First-principles data

At the DFT (PBEsol) level, Ti$_2$Ta$_2$Co$_5$Ni (P4mm, tetragonal) (-1% uniaxial strain along [001]) shows an atomic volume of 12.6 Å3/atom.

At the PET-MAD-S 1.6 (machine-learned potential) level, Pb$_3$ZnS$_4$ (R$\bar{3}$m, rhombohedral) shows an atomic volume of 23.8 Å3/atom.